Simulation summary

compound & case & functional & remark & result \\
\hline
amorphous In-Ga-Zn oxide (In:Ga:Zn = 2:1:3) & Zn atom (bonded to 4 O; 3.37 Å from the defect) at interstitial H (charge -1; as H on metal; nearest metals Zn at 1.7 Å, In at 1.8 Å, Zn at 2.7 Å, Zn at 2.8 Å and Zn at 3.0 Å) & DFT (r2SCAN) & not checked against measurements; a learned potential made the glass; usually not the lowest form at this charge; includes a lasting rearrangement of the glass; without the cell's charged background, about 0.2 eV higher per unit of positive charge; with the core hole its sign may differ & initial-state Zn 1s binding-energy shift (relative to its element's mean in the defect-free film) 0.11 eV; initial-state Zn 1s binding-energy shift (relative to the same atom without the defect) -0.09 eV \\
Ni(CH$_{2}$CHCH$_{2}$)$_{2}$_ad on the NiAl(110) facet terminated by both Al and Ni and already bearing CH$_{2}$CHCH$_{2}$ at a surface density of 2.1 nm⁻² & supercell area of 0.94 nm² & r²SCAN+rVV10//rev-vdW-DF2 & the same calculation in rev-vdW-DF2 missed its lab check on clean surfaces & adsorption energy (negative if bound) -0.89 eV; change in adsorption energy from the clean surface (positive if weaker) 0.21 eV \\